Simulation summary

EAM (force field) predicts that CoPt5 in P4/mmm has a cell volume per atom of 14.3 Å3/atom.
LDA predicts that RhNiCuAl3 in P4mm has a mean density of states in a window of roughly ±0.2 eV centred on E_F of 0.291 states/eV per atom.
TM predicts that Zr2AgGa in Pmm2 (remark: doubtful: it includes the strain energy of another functional's geometry) has a formation energy per atom of -0.32 eV per atom.
PBEsol predicts that intermetallic LaCuGa2 in R-3m has a mean density of states in a window of roughly ±0.2 eV centred on E_F of 0.533 states/eV per atom, an average Fermi velocity of 4.796 10⁵ m/s, a modulus of rigidity (Hill average) of 45.51 GPa, a VRH-averaged elastic modulus E of 115.0 GPa, an elastic constant C11 of 159.0 GPa and an elastic constant C12 of 51.02 GPa.
BLYP predicts that Zr3CN2 in Cm has a formation energy per atom of -1.02 eV per atom.
r2SCAN gives YNiSi2 in R-3m a cell volume per atom of 16.4 Å3/atom.
r2SCAN gives intermetallic NbIrTiAl in F-43m (on the lattice of NbIrCuAl) a mean density of states in a window of roughly ±0.2 eV centred on E_F of 0.393 states/eV per atom, an average Fermi velocity of 2.610 10⁵ m/s, a spin polarization around the Fermi energy of 4.75 % and a max. atomic spin moment m_s of 1.691 Bohr magnetons.
GW (G0W0 from PBE) predicts that InAsO4 in I41/a has a computed electronic band gap of 2.81 eV.
PBEsol+D3(BJ) predicts that zinc cadmium gallium oxide (ZnCdGa4O8) in C2/m (remark: doubtful: it includes the strain energy of another functional's geometry) has a formation energy per atom of -1.88 eV per atom.
r2SCAN+rVV10 gives tin telluride (SnTe) in R-3m (on the lattice of PtTe) an average nearest-neighbour interatomic distance of 2.765 Å and a mean Sn-site bond distance (CN = 6) of 2.795 Å.
BLYP predicts that sodium indium chloride (NaIn2Cl3) in Immm (remark: doubtful: it relaxed to a cell whose proportions differ from the given one's by over 8%; without LO-TO splitting) has a top zone-centre optical mode of 132 1/cm.
PBEsol predicts that MgGaTlSe2Te2 in C2 has a formation energy per atom of -0.46 eV per atom.
DSH gives BTaO4 in I41/amd a computed electronic band gap of 5.97 eV.
HSE06 predicts that Sr2Au2ZnSi5 in Amm2 (+1% uniaxial strain along [100]) has a mean density of states in a window of roughly ±0.2 eV centred on E_F of 0.318 states/eV per atom.
r2SCAN+rVV10 predicts that Nb2PtAu in I4/mmm has a mean density of states in a window of roughly ±0.2 eV centred on E_F of 0.616 states/eV per atom, an average Fermi velocity of 5.796 10⁵ m/s, an intraband plasma frequency ω_p (isotropic average) of 6.151 eV, a ħω_p,ab of 6.298 eV, an intraband plasma energy for polarisation parallel to the c axis of 5.845 eV and a direction-averaged resistivity scaling figure of merit (ρ_0λ) of 8.975 10⁻¹⁶ Ω m².
rVV10 gives HfSnTe3S in P-1 (remark: doubtful: it relaxed to a cell whose proportions differ from the given one's by over 8%) a mean density of states in a window of roughly ±0.4 eV centred on E_F of 0.513 states/eV per atom and a ΔH_mix relative to HfSnS4 (C2/m) and HfSnTe4 (C2/m) of -0.732 meV/atom.